DFT results

## ThCr2Si2-type Ir<sub>2</sub>YSi<sub>2</sub>, structure optimized with r2SCAN
r2SCAN + Boltzmann transport with a constant relaxation time results
remark: this method missed its lab check on Hall coefficients for a constant mean free path
ordinary R<sub>H</sub> (B ∥ a, B → 0, 295 K): 5.77 ×10⁻¹⁰ m³/C
initial slope dρ_H/dB of the ordinary Hall resistivity at 295 K for B ∥ c (negative if electron-like): 4.29 ×10⁻¹⁰ m³/C
orientation-averaged normal Hall coefficient at 295 K (low field, negative for n-type conduction): 5.28 ×10⁻¹⁰ m³/C

## ZrAu3 (space group Pmmn), r2SCAN structure, axes a < c < b
r2SCAN + Boltzmann transport with a constant mean free path results
remark: this method missed its lab check; the mean Hall coefficient's sign depends on the scattering that is assumed; the bands' parts of the mean Hall coefficient nearly cancel, so unequal scattering could change even its sign; so anisotropic that a polycrystal's value can lie far from the mean
ordinary R<sub>H</sub> (B ∥ a, B → 0, 295 K): -0.643 ×10⁻¹⁰ m³/C
ordinary Hall coefficient for B ∥ b and ω<sub>cτ</sub> ≪ 1 at 295 K (R<sub>H</sub> < 0 for electrons): 0.453 ×10⁻¹⁰ m³/C
initial slope dρ_H/dB of the ordinary Hall resistivity at 295 K for B ∥ c (negative if electron-like): 0.535 ×10⁻¹⁰ m³/C
orientation-averaged normal Hall coefficient at 295 K (low field, negative for n-type conduction): 0.115 ×10⁻¹⁰ m³/C